Calculated properties

1. O vacancy near the interface of orthorhombic Hf0.5Zr0.5O2(100) on amorphous SiO2, at a depth of 5.8 Å in amorphous SiO2 from interface 2, 2-fold coordinated by Si: r²SCAN (remark: one site in one model; a metastable level in HSE06; the same calculation in HSE06 missed its lab check) Et − EV (+2/+1, o-Hf0.5Zr0.5O2) 0.42 eV, Et − EV (+1/0, o-Hf0.5Zr0.5O2) 0.21 eV